With r2SCAN, we obtain for a neutral Pd monovacancy (VPd) (site 1 of 2) in CaPd6In6 (#12) (pure-element reservoirs, 26-atom supercell) an E_form of 1.52 eV.

Calculations on Cu8Sn3 (#12) with r2SCAN yield an atomic volume of 14.4 A^3/atom.

With HSE06, we obtain for CaTiIr2Ge (I-4m2) (remark: doubtful: it includes the strain energy of another functional's geometry) a ΔH_f of -0.75 eV per atom.

Calculations on the (110) surface of V3Se4 (C2/m) (12.8 Å film) with PBEsol (remark: not the ground state) yield an electron work function of 4.75 eV.

Calculations on a two-dimensional structure of V2Sn3Se10 (#12) (2-layer-thick film) with HSE12s yield a net magnetic moment μ of 0.17 μ_B/atom.

Calculations on WTi3O8 (#71) with LDA yield a density of electronic states g(E) within roughly 0.4 eV on either side of the Fermi level of 0.542 states/eV per atom and a max. atomic spin moment m_s of 0.001 μ_B.

With r2SCAN, we obtain for LaScSe2 (#166) a cell length a of 4.027 angstrom, a length of lattice vector c of 20.63 angstrom, a mass density of 5.875 g cm⁻³, an average nearest-neighbor distance of 2.827 angstrom and a min. internuclear distance of 2.756 angstrom.

With PBEsol, we obtain for NbW4CrN6 (#187) (remark: not the ground state) a density of electronic states g(E) within roughly 0.4 eV on either side of the Fermi level of 0.576 states/eV per atom, a near-E_F spin polarization of 7.21 % and a max. atomic spin moment m_s of 0.407 μ_B.

Calculations on a neutral Cu monovacancy (VCu) (next to 4 Ag and 8 Cu) in PtAgCu6 (#123) (32-atom supercell) with rev-vdW-DF2 yield a density of electronic states g(E) within roughly 0.4 eV on either side of the Fermi level of 0.306 states/eV per atom.

Calculations on neutral antisite Sc on the Pt sublattice (ScPt) (11-fold site) in ScPt5P (#123) (pure-element reservoirs, 28-atom supercell) with PET-MAD-S 1.6 (machine-learned potential) yield an E_form of -1.31 eV.

Calculations on MgAg2GeO4(100) surface (#82) (7.5 Å thick) with LDA yield an electron affinity of 5.72 eV.

Calculations on a Pb atom occupying a Fe lattice site (PbFe) in LiLa2FeO6 (#148) (1 of 4 replaced) with r2SCAN (remark: not the ground state) yield a cell length a of 5.546 angstrom, a length of lattice vector c of 13.30 angstrom, a ⟨d⟩ from the doped site to its 6 NNs of 2.110 angstrom and a relative change in mean atomic volume of 5.313 %.

Calculations on ZrPdSn (#62) with MACE-MPA-0 (machine-learned potential) (remark: doubtful: it relaxed to a cell whose proportions differ from the given one's by over 8%) yield a ΔH_f of -0.72 eV per atom.

Calculations on strontium peroxide(110) surface (#71) (9.1 Å thick) with GW (G0W0@r2SCAN) (remark: doubtful) yield a theoretical electronic band gap of 5.04 eV.

Calculations on neutral antisite S on the Ni sublattice (SNi) in FeCoNi4S8 (#119) (28-atom supercell) with PBEsol yield a density of electronic states g(E) within roughly 0.4 eV on either side of the Fermi level of 0.550 states/eV per atom.

Calculations on Ag2Zn3Ga2(100) surface (#12) (13.0 Å thick) with LDA (remark: doubtful) yield a density of electronic states g(E) within roughly 0.2 eV on either side of the Fermi level of 0.346 states/eV per atom.

Calculations on a two-dimensional structure of ScBi4SbTe9 (#8) (2-layer-thick film) with LDA (remark: doubtful) yield a VBM depth below vacuum of 5.43 eV.

Calculations on a neutral Al monovacancy (VAl) in ScGa3Al2N6 (#115) (pure-element reservoirs, 48-atom supercell) with HSE06 (remark: doubtful: it includes the strain energy of another functional's geometry) yield an E_form of 9.01 eV.

With CHGNet 0.3.0 (machine-learned potential), we obtain for Ag10Au2AlSn3 (#25) (near configuration) a pair interaction energy E_int (negative values indicate attraction) of 0.106 eV.

With r2SCAN, we obtain for substitutional Y (YPa) in α-protactinium (1 of 32 replaced) a substitution energy of 1.00 eV.

With r2SCAN+rVV10, we obtain for a (11-20)-cut slab of TaTiSi2 (approx. thickness: 7 Å, orientation: {110} (parent cubic basis), substitution: Ge for outermost Si) a net magnetic moment μ of 0.13 μ_B/atom.

With HSE06, we obtain for AlMg2SbO6 (#146) an atomic volume of 10.0 A^3/atom.

Calculations on Ni substituting for Ir in IrPt3 (Pm-3m) (1 in 8) with HSE06 (remark: doubtful: it includes the strain energy of another functional's geometry) yield a substitution energy of -0.36 eV.

With PBEsol, we obtain for chromium antimony trisulfide(001) surface (#62) (6.3 Å thick) a surface energy per unit area of 0.21 J/m^2.

Calculations on a vanadium atom occupying a Ti lattice site (site 3 of 3) in Mg2HfTi3O10 (#8) (dopant: V, 16.7%) with HSE06 yield a theoretical maximum bandgap in the neighbourhood of the Fermi energy of 3.472 eV, a theoretical gap between the highest occupied and lowest unoccupied levels of 3.472 eV, a total spin magnetic moment of the cell of 1 μ_B and a max. atomic spin moment m_s of 0.802 μ_B.

Calculations on Ca2AlNbO6(010) surface (#14) (8.1 Å thick) with r2SCAN+D3(BJ) yield a VBM depth below vacuum of 6.13 eV.

With PBEsol, we obtain for K2P2O5F2 (#15) a theoretical maximum bandgap in the neighbourhood of the Fermi energy of 5.154 eV and a theoretical gap between the highest occupied and lowest unoccupied levels of 5.154 eV.

With PBEsol, we obtain for Cu2In(001) surface (#63) (10.7 Å thick) an electron work function of 4.56 eV.

With HSE06, we obtain for Sc2BiSbTe6 (#6) a theoretical electronic band gap of 1.06 eV.

Calculations on neutral antisite Ru on the Sc sublattice (RuSc) (4-fold site) in Sc4RuZn (#123) (pure-element reservoirs, 24-atom supercell) with PBEsol (remark: doubtful) yield an E_form of 0.47 eV.

Calculations on a neutral La monovacancy (VLa) (13-fold site) in La9In3O2 (#164) (28-atom supercell) with r2SCAN yield a density of electronic states g(E) within roughly 0.4 eV on either side of the Fermi level of 0.871 states/eV per atom.

With RPA@r2SCAN, we obtain for Ba3Bi2 (P-3m1) (remark: doubtful: it includes the strain energy of another functional's geometry) a ΔH_f of -1.10 eV per atom.